| Crystal | Symmetry | System | Theory | Remark | Result |
|---|---|---|---|---|---|
| CaLaGeSn | Amm2 | - | HSE06 | - | lowest zone-centre optic mode frequency (negative when imaginary) 79.35 1/cm |
| Ca3GeO5 | I4/mcm | - | SevenNet-0 (machine-learned potential) | - | lowest zone-centre optic mode frequency (negative when imaginary) -159.6 1/cm |
| gamma-TiAl | P4/mmm | +2.25% uniaxial strain along [110], other dimensions held | r2SCAN | - | lowest zone-centre optic mode frequency (negative when imaginary) 266.0 1/cm |
| antifluorite Mg2Ge | Fm-3m | on the lattice of Mg2Si | r2SCAN | - | lowest zone-centre optic mode frequency (negative when imaginary) 227.9 1/cm |
| Au2HgSiSSe3 | Cm | - | PET-MAD-S 1.6 (machine-learned potential) | - | lowest zone-centre optic mode frequency (negative when imaginary) 21.82 1/cm |
| C20H14N2S6 | P2_1/c | at 1.5 GPa | PET-MAD-S 1.6+D3(BJ) (machine-learned potential) | - | lowest zone-centre optic mode frequency (negative when imaginary) 40.14 1/cm |
| InGa2Al2P5 | I-4m2 | -4.5% biaxial strain in the (001) plane | PBEsol | - | lowest zone-centre optic mode frequency (negative when imaginary) 57.66 1/cm; relative permittivity εr (electronic contribution, averaged over directions) 9.849; directionally averaged long-wavelength refractive index 3.138 |
| C14H4Br6N4 | P-1 | - | PET-MAD-S 1.6+D3(BJ) (machine-learned potential) | - | lowest zone-centre optic mode frequency (negative when imaginary) 32.33 1/cm |
| MnCo2Fe9 | P4/mmm | - | r2SCAN | doubtful: it relaxed to a cell whose proportions differ from the given one's by over 8% | lowest zone-centre optic mode frequency (negative when imaginary) 71.27 1/cm |
| BaPd2Cd | Pmmn | - | PBEsol | - | lowest zone-centre optic mode frequency (negative when imaginary) 47.62 1/cm |
| WNbPt2 | Cmmm | - | PBEsol | - | lowest zone-centre optic mode frequency (negative when imaginary) 80.57 1/cm |
| Ba2Au4Zn3Ga | P-4m2 | - | MACE-MPA-0 (machine-learned potential) | - | lowest zone-centre optic mode frequency (negative when imaginary) 26.84 1/cm |
| Hg2Mn6S7Se | P3m1 | - | MACE-MPA-0 (machine-learned potential) | not the ground state | lowest zone-centre optic mode frequency (negative when imaginary) 16.30 1/cm |
| Ba5Hg | C2/m | - | PBEsol | - | lowest zone-centre optic mode frequency (negative when imaginary) 35.61 1/cm |
| MgHgPb2P4 | I-4 | - | PBEsol+D3 | - | lowest zone-centre optic mode frequency (negative when imaginary) 42.92 1/cm |
| W3GaC2 | P6_3/mmc | - | PBEsol | - | lowest zone-centre optic mode frequency (negative when imaginary) 39.37 1/cm |